Computed values

Calculations on the reaction H* → H(g) (desorption of a radical) at a surface Si atom on H-covered 3C-SiC(001)-2×1 (A = 1.52 nm² per surface cell) with r2SCAN+rVV10 (remark: not checked against measurements) yield a ΔE_des of 3.73 eV.

With rev-vdW-DF2//r2SCAN+rVV10, we obtain for the reaction Cl* → Cl(g) (desorption of a radical) at a surface Al atom on H-passivated AlN(0001), except at the reaction site (3/4 ML H, with an H-terminated Al neighbour, 1.00 nm² supercell) (remark: not checked against measurements) a ΔE_des of 5.16 eV.